substitutional S on the O site near the interface of amorphous HfO$_{2}$ on monolayer MoS$_{2}$ (1.4 Å from interface 2 in a-HfO$_{2}$, coordinated by 4 Hf) was studied in HSE06+D3(BJ) (remark: one site in one model; this method missed its lab check), where its isotropic S-33 hyperfine coupling constant of the atom with the largest spin density, charge state +1 equals 23.4 MHz.